{"compound": "Ti2Nb2In", "space_group": "C2/m", "method": "r2SCAN", "minimum atomic pair distance r_min [angstrom]": 2.654}
{"compound": "WPtAu(0 0 1) surface", "space_group": "P4/nmm", "system": "12.3-Å-thick slab", "method": "optB88-vdW", "remark": "doubtful: it includes the strain energy of another functional's geometry", "E_surf [J m⁻²]": 1.0}
{"compound": "ZrS", "system": "(100) film, about 9 Å thick", "method": "AM05", "density of electronic states g(E) within roughly 0.2 eV on either side of the Fermi level [states/eV per atom]": 0.619}
{"compound": "K2NiCl5", "space_group": "I4mm", "method": "LDA", "average volume per atom [Å³ per atom]": 24}
{"compound": "Zr3PdAu2Zn3", "space_group": "P-62m", "system": "(10-10) surface, 19.3 Å film", "method": "HSE06", "WF [eV]": 4.1}
{"compound": "Mo6SnPb", "space_group": "Pm-3", "method": "PBEsol+DMFT", "calculated VBM–CBM gap [eV]": 0.0}
{"compound": "Ti2Co3Ga(10-10) surface", "space_group": "P-3m1", "system": "3.5-Å-thick slab", "method": "r2SCAN+rVV10", "remark": "doubtful", "calculated VBM–CBM gap [eV]": 0.0}
{"compound": "SrRhSn", "space_group": "P4/nmm", "system": "(100) surface, 13.4 Å film", "method": "WC", "density of electronic states g(E) within roughly 0.2 eV on either side of the Fermi level [states/eV per atom]": 0.668}
{"compound": "MgTe", "space_group": "P42/mnm", "method": "PBEsol", "enthalpy of formation [eV per atom]": -0.8, "expt.": "MgTe (wurtzite (B4), P63mc): formation enthalpy -208 kJ/mol, or -1.08 eV/atom (298 K)"}
{"compound": "ZrPt2Se6", "space_group": "P-3m1", "system": "vanadium atom occupying a Zr lattice site, substitution level 1/4", "method": "rev-vdW-DF2", "density of electronic states g(E) within roughly 0.4 eV on either side of the Fermi level [states/eV per atom]": 0.248, "spin polarisation of the electronic states near the Fermi level [%]": 35.22, "net spin magnetic moment per cell [μ_B]": 1.726, "highest spin moment of any atom [μ_B]": 1.588}
{"compound": "YAlN2(1 0 0) surface", "space_group": "Pna21", "system": "11.9-Å-thick slab", "method": "LDA", "electron affinity (EA) [eV]": 2.1}
{"compound": "SrEuCa12", "space_group": "R-3", "method": "PBEsol", "magnetic moment [μ_B/atom]": 0.6}